Computed values

Calculations on a single F atom adsorbed on Nb(100) with r2SCAN+rVV10 yield a nearest-neighbor Nb distance at the lowest-energy site of 2.13 Å, a height above the topmost atom of the clean surface at the most stable adsorption site of 1.69 Å, a Bader charge at the most stable site of -0.78 e and a size of the adatom's Hirshfeld spin moment at its lowest-energy binding site of 0.00 Bohr magnetons.